Simulation summary

Crystal & Symmetry & Case & Theory & Substitution energy [eV] \\
\hline
SnGe2Si5 & Pmm2 & Ga substituting for Ge (site 2 of 2), 1 in 8 & r²SCAN+rVV10 & 0.44 \\